First-principles data

Q: What does r2SCAN give for LuTe2 (space group C2/m)?
A: The formation enthalpy is -1.3 eV/atom.